Computed values

CH4 adsorbed on bare α-quartz SiO2(0001), closed by siloxane bridges, coverage 0.70 per nm², intact by ωB97M-V//r2SCAN+rVV10 (remark: not checked against measurements) => energy of adsorption, negative when adsorption is favorable -0.13 eV